Computed values

With HSE06, we obtain for a (101̄1) slab of Na₂ThAs₂ [P3̄m1, trigonal] (film thickness 6.9 Å) a mean nearest-neighbour distance of 2.744 Å, a film thickness t from the outermost nuclear positions of 6.462 Å and a closest atom–atom distance of 2.598 Å.
Calculations on the (010) surface of SrAgAl2Si [Imm2] (6.6 Å film) with r2SCAN yield a mean nearest-neighbour distance of 2.692 Å, a film thickness t from the outermost nuclear positions of 4.686 Å and a closest atom–atom distance of 2.494 Å.